First-principles data

Calculations on As on In's site in ZnInGaO4 [R3m] (ordered model, charge +2, no free-carrier scattering, 1e20 defects/cm³, 300 K, relaxation-time approximation) with PBEsol (partly with r2SCAN force constants) + T-matrix and Boltzmann transport (remark: the same calculation in r2SCAN missed its lab check on dopants that give free carriers; the defect's scattering is probably a little low; the real, disordered material conducts heat much less well) yield a phonon frequency (below which 50% of the heat is carried) of 1.4 THz and a phonon mean free path (below which 50% of the heat is carried) of 240 nm. Calculations on the reaction NH3* + O* → NH2* + OH* on Ir(211) with rev-vdW-DF2 (remark: the barrier may be too low, as DFT didn't follow the whole path) yield a N-H distance in the transition state (breaking bond) of 1.47 Å, a H-O distance in the transition state (forming bond) of 1.09 Å, a magnitude of the transition state's imaginary frequency (rigid slab) of 291 cm-1, a net Bader charge on the adsorbate in the transition state of -0.59 e and a zero-point correction to the forward barrier of -0.13 eV. Calculations on an O atom (bonded to 2 In and 2 Zn; 2.60 Å from the defect) at an O vacancy holding one H (charge +1; as H on metal; the missing O was bonded to 2 Ga and 1 Zn; nearest metals Ga at 1.7 Å, Ga at 1.9 Å, Zn at 2.0 Å, In at 3.2 Å and Zn at 3.4 Å) in a-InGaZnO (In:Ga:Zn = 1:1:2) with r²SCAN (remark: such values missed their lab check; a learned potential made the glass) yield a quadrupole coupling C_Q of ¹⁷O of 1.87 MHz and a field-gradient asymmetry η of 0.81. Calculations on the aqueous-phase ligand exchange between [TaO(OH)$_3$(H$_2$O)$_2$] and C$_3$H$_7$NO$_2$ yielding [Ta(C$_3$H$_7$NO$_2$)(OH)$_5$] + H$_2$O (ligand, in any protonation state: β-alaninate) with ωB97M-V/SMD//B3LYP-D4 with no outer waters (remark: not checked against measurements, and ωB97M-V/SMD's mean absolute error on binding constants is 8.1 log units) yield a log10 of the equilibrium constant at 25 °C of 4.8 and a standard Gibbs energy of reaction at 25 °C of -27.3 kJ/mol. Calculations on a Mg$_\text{Al}$-H$_\text{i}$ pair in alpha-aluminium oxide [No. 167] (ground-state configuration in each charge state) with DD-r2SCAN (remark: not checked against measurements) yield a lowest principal value of the elastic dipole (positive if it expands the crystal) (charge 0) of 6.2 eV, a middle principal value of the elastic dipole (positive if it expands the crystal) (charge 0) of 12.2 eV and a highest principal value of the elastic dipole (positive if it expands the crystal) (charge 0) of 13.1 eV. Calculations on the aqueous cleavage of the Ga-As bond of GaCl2(H2O)-AsH2 (a cluster model of GaAs) by HBr (3 further explicit waters, etchant at 1 mol/L, its parts already together, a path on which the metal first binds the new group) with ωB97M-V/SMD//B3LYP-D4 (remark: this method missed its lab check; includes the metal's uptake of water; the metal may hold too few waters) yield an electronic energy of the reactant complex relative to the separated reactants of -45.3 kJ/mol, an electronic energy of the first transition state relative to the separated reactants (H transfer) of 2.0 kJ/mol, an electronic energy of the first intermediate relative to the separated reactants (with the bond whole and no new group other than water on the metal) of -35.6 kJ/mol, an electronic energy of the second transition state relative to the separated reactants (Ga-Br forms) of -16.2 kJ/mol, an electronic energy of the second intermediate relative to the separated reactants (with the bond whole and a new group other than water on the metal) of -39.0 kJ/mol and an electronic energy of the third transition state relative to the separated reactants (Ga-As breaks) of -41.2 kJ/mol. Calculations on an In atom (bonded to 4 O; to 5 O without the defect; 2.48 Å from the defect) at an O vacancy holding one H (charge +1; as H on metal; the missing O was bonded to 2 In and 1 Ga; nearest metals Ga at 1.8 Å, In at 2.6 Å, In at 2.6 Å, Ga at 2.9 Å and In at 3.6 Å) in amorphous InGaO_x (In/Ga = 3/1) with HSE06 on r2SCAN geometries (remark: such values missed their lab check, which had only other elements; a learned potential made the glass) yield a quadrupole coupling C_Q of ¹¹⁵In of 258 MHz. With transition-state theory with Eckart tunneling on PBE0-D3(BJ)//ωB97X-D3(BJ), we obtain for gas-phase silyl group transfer between CrO$_2$Cl$_2$ and Si$_2$H$_6$ producing CrO$_2$(SiH$_3$)Cl and SiH$_3$Cl (remark: not checked against measurements) a log10 of the rate constant in cm³ molecule⁻¹ s⁻¹ (100 °C, high-pressure limit) of -34.0, a log10 of the rate constant in cm³ molecule⁻¹ s⁻¹ (200 °C, high-pressure limit) of -29.9, a log10 of the rate constant in cm³ molecule⁻¹ s⁻¹ (300 °C, high-pressure limit) of -27.2 and a log10 of the rate constant in cm³ molecule⁻¹ s⁻¹ (400 °C, high-pressure limit) of -25.3. Calculations on wz-GaN with a cation-site In concentration of 8.33% ((0001) film, equibiaxial strain +2%, one SQS realization, cell contents Ga$_{44}$In$_4$N$_{48}$) with r2SCAN+rVV10 (remark: not checked against measurements) yield a static permittivity perpendicular to c (at fixed strain) of 10.50 and a static permittivity along c (at fixed strain) of 11.15. Calculations on the reaction C5HF6O2* + H* → Hhfac at a full inhibitor layer of hexafluoroacetylacetone (enol) (bound by Hhfac + NH2* → C5HO2F6* + NH3; 1.7 per nm²) on amorphous Si3N4 with 4.3 NH2 and 4.3 NH per nm² (1.16 nm² cell) with transition-state theory on optB88-vdW//r2SCAN+rVV10 (remark: r2SCAN+rVV10 missed its lab check on layers' densities and losses; its edge-sharing tetrahedra may be unusually reactive; one patch of a glass that a learned potential made; the slab has a lower form) yield a Arrhenius activation energy of the forward reaction (250 °C) of 3.59 eV, a log10 of the rate constant of the forward reaction in s⁻¹ (250 °C) of -21.3, a log10 of the reverse rate constant in s⁻¹ (250 °C) of 8.9, a Arrhenius activation energy of desorption of the gaseous product (250 °C) of 0.85 eV and a log10 of the rate constant of desorption of the gaseous product in s⁻¹ (250 °C) of 9.3. With r²SCAN, we obtain for an In atom (bonded to 5 O and 1 H; to 5 O without the defect; 1.92 Å from the defect) at interstitial H (charge -1; as H on metal; nearest metals In at 1.9 Å, In at 1.9 Å, In at 3.0 Å, In at 3.1 Å and In at 3.4 Å) in amorphous InZnO_x (In/Zn = 2/1) (remark: not checked against measurements; a learned potential made the glass; the structure isn't a minimum in HSE06; usually not the lowest form at this charge; without the cell's charged background, about 0.2 eV higher per unit of positive charge; with the core hole its sign may differ) an initial-state In 1s binding-energy shift (relative to its element's mean in the defect-free film) of -0.52 eV and an initial-state In 1s binding-energy shift (relative to the same atom without the defect) of -0.25 eV. With LAK, we obtain for orthorhombic yttrium rhodium silicide (YRh$_3$Si$_2$) [No. 74] (r2SCAN-relaxed structure, c < a < b) a ballistic conductance per area (across the (111) plane) of 0.201 ×10¹⁵ S/m².